Calculated properties

tetragonal BePdS2 [P42/mmc]; a calculation of effective masses (r2SCAN on HSE06's structure, without spin-orbit coupling); abs(Ev↑ − Ev↓) 0.00 eV
monoclinic Ba3ReN4I [P21/m], temperature: 300; r2SCAN+rVV10; τ_4ph⁻¹/τ_tot⁻¹ for heat-carrying modes (r2SCAN-BTE, T = 300 K) 12 %; phonon mean free path at 50% cumulative lattice thermal conductivity at 300 K (BTE, r2SCAN) 13.9 nm
CrS [P42/mmc]; r²SCAN; ρ 3.46 g cm⁻³; ΔE vs. competing phases 109 meV atom⁻¹; E_coh per atom 4.01 eV atom⁻¹; vs measured: CrS (phase not stated): density 3.97 g/cm³ (powder), cohesive energy 824 kJ/mol, or 4.27 eV per atom (heats of formation)
K3Li3Bi2 [P21/m], temperature: 300; Boltzmann equation in PET-MAD, on a structure that the potential relaxed and DFT didn't; average κL at 300 K (MLIP, BTE) 0.61 W/(m·K); MLIP-BTE lattice thermal conductivity κL in the best-conducting direction at 300 K 1.04 W/(m·K); lowest principal lattice thermal conductivity (LTC) at 300 K from a phonon BTE calculation with a machine learning potential (MLP) 0.37 W/(m·K); ratio of maximum to minimum directional lattice thermal conductivity at 300 K from the Boltzmann transport equation with a machine learning interatomic potential 2.86; MLIP-BTE average κ_lat at 300 K with no isotope scattering 0.61 W/(m·K); mean relative phonon linewidth at 300 K (BTE, machine-learning potential) 5.5 %
monoclinic PdIBr [P21]; r²SCAN; electron effective mass m* 0.40 m₀
monoclinic Li2B2Se5 [C2/c], temperature: 300; Boltzmann equation in PET-MAD, on a structure that the potential relaxed and DFT didn't; fractional contribution of the wave-like channel to κph at T = 300 K from the BTE using a machine-learning potential (MLP) 4 %; relative weight of the four-phonon channel in the scattering of phonons that carry heat, from MLIP-based Boltzmann transport at 300 K 11 %; phonon mean free path at which the normalized cumulative κL reaches 0.5 (BTE with an MLFF, T = 300 K) 81.8 nm
orthorhombic LuAcS3 [Pnma]; an optimally tuned hybrid (PBE-based, with a spin-orbit correction); calculated energy difference ΔEg between the smallest direct and fundamental band gaps using the optimally tuned (OT) hybrid 0.00 eV
ScTiNbO6 [P42]; r²SCAN (remark: without LO-TO splitting); top zone-centre optical mode 832 cm⁻¹
orthorhombic CdSiSe2S [C2221]; DD-r2SCANH with spin-orbit coupling; energy by which the lowest direct gap exceeds the band gap with the DD-r2SCANH functional 0.02 eV
orthorhombic ZrNbC [Pnma], wavelength: 450, thickness: 10; PBEsol, for the best-conducting or the mean polarisation; lowest plasmon energy for the most conductive or the average polarisation 19.13 eV
hexagonal Cu3Zn2S5 [P63/mmc]; r²SCAN; volume per atom 18 A^3/atom
cubic Y4PtTe3 [Pm-3m]; PBEsol; ρ 7.18 g cm⁻³; density of states at the Fermi level 1.05 per eV per atom
Sr7Ge2Te2S7 [P3m1]; r²SCAN; magnetic moment per atom 0.0 μB/atom
orthorhombic CsIn2C4 [Pmma]; r2SCAN+rVV10; ρ 4.34 g cm⁻³; ΔE vs. competing phases 67 meV atom⁻¹; E_coh per atom 5.35 eV atom⁻¹; density of states at the Fermi level 0.38 per eV per atom
cubic perovskite PbTiO3; r²SCAN; mh* along the heaviest direction 0.481 m₀; vertical energy spacing from the valence band edge to the next band below 1.14 eV; electron Fermi surface complexity factor 22.4
monoclinic Si2ClF3 [Cm]; r2SCAN+rVV10; ρ 2.14 g cm⁻³; ΔE vs. competing phases 189 meV atom⁻¹; E_coh per atom 4.52 eV atom⁻¹